According to r²SCAN+rVV10 with HSE06 band edges, AlAs(111)A deposited on BiF3(101) (remark: this method missed its lab check) has a conduction band lineup (AlAs measured from BiF3) of 0.03 eV.

At the HSE level, the Ag_i defect in a-O57.14Al28.57Mg14.29 (remark: this method missed its lab check; a learned potential made the glass; only 2 of 6 sites gave a value) shows a spread (1σ) across sites of the vertical defect level above E_v for charge +3 to +2 of 0.43 eV.